Calculated properties

1. clean (101̄0)-oriented GaN surface, C atom (in CH3AlCl; bonded to 3 H and Al) of reacted AlMe2Cl (split into CH3AlCl (on Ga and N) and CH3 (on Ga)), coverage 1.01 per nm²: r2SCAN ΔSCF on r2SCAN+rVV10 geometries (remark: its lab check passed, but had no case like this; other products may be lower) core-level C 1s binding energy (from the vacuum level of the adsorbate-free surface, calibrated to one measured line) 288.41 eV
2. a-InGaZnO₄ (6.9 OH/nm²), C atom (bonded to 2 H, N and C; C-N 1.45 Å, C-C 1.53 Å; one of 2 alike) of intact adsorbed SiH2(NEt2)2, coverage 0.43 per nm²: r2SCAN ΔSCF on r2SCAN+rVV10 geometries (remark: its lab check passed, but had no case like this; one small patch, and a learned potential made the glass; the surface is metastable, as it has a lower form; at best metastable, as a reacted form is lower; a bond of the surface opens) core-level C 1s binding energy (from the vacuum level of the adsorbate-free surface, calibrated to one measured line) 290.22 eV
3. hydroxylated α-Al2O3(1-102), with 4.1 terminal OH and 4.1 bridging OH per nm², C atom (bonded to 2 H, O and C) of intact adsorbed EtOH, coverage 0.82 per nm²: PBEsol ΔSCF on r2SCAN+rVV10 geometries core-level C 1s binding energy (from the vacuum level of the adsorbate-free surface, calibrated to one measured line) 291.71 eV
4. bare Mo(110), C atom (bonded to H and 2 C, and to 2 Mo of the surface) of intact adsorbed NiCp2, coverage 0.89 per nm²: r2SCAN ΔSCF on r2SCAN+rVV10 geometries (remark: its lab check passed, but had no case like this; partly dissociated, with a bond stretched by over 18%; at best metastable, as a reacted form is lower) core-level C 1s binding energy (from the Fermi level, calibrated to one measured line) 284.09 eV
5. pristine Ru(0001), C atom (bonded to H, 2 C and Ru, and to Ru of the surface) of intact adsorbed RuCp2, coverage 0.99 per nm²: RPBE ΔSCF on r2SCAN+rVV10 geometries (remark: its lab check passed, but had no case like this; partly dissociated, with a bond stretched by over 18%) core-level C 1s binding energy (from the Fermi level, calibrated to one measured line) 284.31 eV
6. bare Al(111), C atom (in CH2; bonded to 2 H, and to 2 Al of the surface) of the adsorbed product of the step Me* → CH2* + H* (earlier: Me is adsorbed alone), coverage 0.91 per nm²: RPBE ΔSCF on r2SCAN+rVV10 geometries (remark: its lab check passed, but had no case like this; the product may have lower forms) core-level C 1s binding energy (from the Fermi level, calibrated to one measured line) 282.57 eV
7. bare r-SnO₂(110) (rutile phase), C atom (in C2H3O2; bonded to 3 H and C) of reacted acetic acid (split into C2H3O2 (on Sn) and H (on O)), coverage 0.78 per nm²: r2SCAN ΔSCF on r2SCAN+rVV10 geometries (remark: its lab check passed, but had no case like this; other products may be lower) core-level C 1s binding energy (from the vacuum level of the adsorbate-free surface, calibrated to one measured line) 291.47 eV
8. amorphous SiO2 with 4.1 Si-CH3 per nm², surface C atom (bonded to 2 H, and to N of the adsorbate; 0.9 Å above the adsorbate-free surface's top heavy atom) beside reacted atomic N (turned into CH3N (with CH3 from the slab, on Si)), coverage 0.69 per nm²: HSE06 ΔSCF on r2SCAN+rVV10 geometries (remark: its lab check passed, but had no case like this; one small patch, and a learned potential made the glass; other products may be lower; about the mean of a spin-split line) core-level C 1s binding energy (from the vacuum level of the adsorbate-free surface, calibrated to one measured line) 290.21 eV
9. (0001)-oriented β-Si₃N₄ with surface concentrations of 6.0 × 10¹⁴ OH/cm² and 6.0 × 10¹⁴ NH/cm², C atom (in C11H24HfN3; bonded to 3 H and N; one of 6 alike) of reacted HfCp(NMe2)3 (turned into C11H24HfN3 (with H from the slab, on O)), coverage 0.67 per nm²: r2SCAN ΔSCF on r2SCAN+rVV10 geometries (remark: its lab check passed, but had no case like this; the surface is metastable, as it has a lower form; other products may be lower) core-level C 1s binding energy (from the vacuum level of the adsorbate-free surface, calibrated to one measured line) 290.72 eV
10. Cl/Si(111) (1 ML, one Cl on each top Si), C atom (in CF2; bonded to 2 F, and to Cl and Si of the surface) of reacted CF2 (turned into CClF2 (with Cl from the slab, on Si)), coverage 0.87 per nm²: PBEsol ΔSCF on r2SCAN+rVV10 geometries (remark: other products may be lower) core-level C 1s binding energy (from the vacuum level of the adsorbate-free surface, calibrated to one measured line) 294.74 eV
11. Si0.5Ge0.5(100)-(2×1), with one Cl on each dimer atom, C atom (in C4H10AlO; bonded to H, O and 2 C) of reacted AlMe2(OiPr) (split into C4H10AlClO (with Cl from the slab, with no bond to the surface) and CH3 (on Ge)), coverage 0.82 per nm²: r2SCAN ΔSCF on r2SCAN+rVV10 geometries (remark: its lab check passed, but had no case like this; one random arrangement of the alloy; other products may be lower) core-level C 1s binding energy (from the vacuum level of the adsorbate-free surface, calibrated to one measured line) 291.22 eV
12. bare TiN(100), C atom (in C9H17N2Zr; bonded to 3 H and N; one of 4 alike) of the adsorbed product of the step ZrCp(NMe2)3 → Zr(C5H5)(NMe2)2* + NMe2*, coverage 0.86 per nm²: r2SCAN ΔSCF on r2SCAN+rVV10 geometries (remark: its lab check passed, but had no case like this; the program warned about the relaxation's electronic state; the product may have lower forms; the hole is probably overscreened in this small cell) core-level C 1s binding energy (from the Fermi level, calibrated to one measured line) 286.47 eV
13. uncovered (111) face of In₂O₃ in its bixbyite form, C atom (bonded to 3 F and C; one of 2 alike) of intact adsorbed hexafluoroacetylacetone (enol), coverage 0.56 per nm²: r2SCAN ΔSCF on r2SCAN+rVV10 geometries (remark: its lab check passed, but had no case like this) core-level C 1s binding energy (from the vacuum level of the adsorbate-free surface, calibrated to one measured line) 296.97 eV
14. bare monoclinic HfO2(-111), C atom (bonded to 3 H and N, and to Hf of the surface) of intact adsorbed ZrCp(NMe2)3, coverage 0.76 per nm²: r2SCAN ΔSCF on r2SCAN+rVV10 geometries (remark: its lab check passed, but had no case like this) core-level C 1s binding energy (from the vacuum level of the adsorbate-free surface, calibrated to one measured line) 290.95 eV
15. clean (100)-oriented MgO surface, C atom (bonded to N and 3 C; one of 2 alike) of intact adsorbed W(NtBu)2(NMe2)2, coverage 0.57 per nm²: HSE06 ΔSCF on r2SCAN+rVV10 geometries (remark: its lab check passed, but had no case like this) core-level C 1s binding energy (from the vacuum level of the adsorbate-free surface, calibrated to one measured line) 290.80 eV
16. hydroxylated monoclinic ZrO2(-111), with 4.5 bridging OH per nm², C atom (bonded to 3 H and In, and to Zr of the surface) of intact adsorbed InMe3, coverage 0.75 per nm²: r2SCAN ΔSCF on r2SCAN+rVV10 geometries (remark: its lab check passed, but had no case like this; a bond of the surface opens) core-level C 1s binding energy (from the vacuum level of the adsorbate-free surface, calibrated to one measured line) 288.09 eV
17. hydroxylated wurtzite ZnO(10-10), with 3.0 terminal OH, 3.0 bridging OH and 3.0 H2O per nm², C atom (in C5H7O2; bonded to O and 2 C; one of 2 alike) of reacted acetylacetone (enol) (split into C5H7O2 (on Zn) and H (on O)), coverage 0.75 per nm²: HSE06 ΔSCF on r2SCAN+rVV10 geometries (remark: other products may be lower; less sure, as electrons probably drifted into a level that the hole pulls down) core-level C 1s binding energy (from the vacuum level of the adsorbate-free surface, calibrated to one measured line) 291.91 eV
18. bare Ge(100) slab with p(2×2) dimer buckling, C atom (in CO; bonded to O, and to Ge of the surface) of reacted W(CO)6 (split into C5O5W (on Ge) and CO (on Ge)), coverage 0.78 per nm²: PBEsol ΔSCF on r2SCAN+rVV10 geometries (remark: its lab check passed, but had no case like this; other products may be lower; less sure, as electrons probably drifted into a level that the hole pulls down) core-level C 1s binding energy (from the vacuum level of the adsorbate-free surface, calibrated to one measured line) 291.23 eV
19. bare Rh(111), C atom (in C2H5N; bonded to 3 H and N) of the adsorbed product of the step NMe2* → MeN=CH2* + H* (earlier: NMe2 is adsorbed alone), coverage 1.01 per nm²: RPBE ΔSCF on r2SCAN+rVV10 geometries (remark: its lab check passed, but had no case like this; the product may have lower forms) core-level C 1s binding energy (from the Fermi level, calibrated to one measured line) 285.02 eV
20. bare Ta(110), C atom (in C2H6Ga; bonded to 3 H and Ga, and to Ta of the surface) of the adsorbed product of the step GaMe3 → GaMe2* + Me*, coverage 0.81 per nm²: RPBE ΔSCF on r2SCAN+rVV10 geometries (remark: its lab check passed, but had no case like this; the product may have lower forms) core-level C 1s binding energy (from the Fermi level, calibrated to one measured line) 283.68 eV
21. hydroxylated (001) face of anatase-phase TiO₂ bearing 4.7 terminal OH groups per square nanometer, C atom (in C2H4O; bonded to H, O and C, and to O of the surface) of reacted MeCHO (turned into C2H5O2 (with OH from the slab, on Ti)), coverage 0.78 per nm²: PBEsol ΔSCF on r2SCAN+rVV10 geometries (remark: the real surface's full reconstruction is left out; other products may be lower) core-level C 1s binding energy (from the vacuum level of the adsorbate-free surface, calibrated to one measured line) 293.07 eV